With DFT (r2SCAN), we obtain for the 99Ru Mössbauer parameters of RuHgSrO₅ in P6₃/m a δ(Ru) relative to metallic Ru of 0.40 mm/s, a Ru Mössbauer quadrupole coupling constant e²qQ of -1.05 mm/s, a V$_{zz}$(Ru) of -13.5 ×10²¹ V/m² and an EFG asymmetry parameter η at the Ru site of 0.29.